formula & method & remark & result \\
\hline
single Hf adatom at an A step (with a square microfacet) of Ag(111) & PBEsol & the same calculation in r2SCAN+rVV10 missed its lab check on barriers; the adatom is metastable, as it's lower once it enters or rearranges the surface & hopping barrier on the upper terrace 0.064 eV; hopping barrier along the step's foot 0.440 eV; barrier for descending the step by a hop, from its upper edge 0.913 eV; Ehrlich-Schwoebel barrier by a hop (descent saddle less terrace saddle) 0.956 eV; barrier for descending the step by exchange, from its upper edge 0.001 eV; Ehrlich-Schwoebel barrier by exchange (descent saddle less terrace saddle) 0.044 eV \\
one adsorbed niobium atom at a step with a triangular microfacet (B type) on the (111) surface of gold & PBEsol & the same calculation in r2SCAN+rVV10 missed its lab check on barriers & hopping barrier on the upper terrace 0.147 eV \\